Computed values

We ran LDA on LiZnGa₂ (space group P4/mmm, No. 123) and found that its volume is 14 A^3/atom. When BaZnSb2 (space group I4/mmm) is calculated with r²SCAN, the volume is 30 A^3/atom.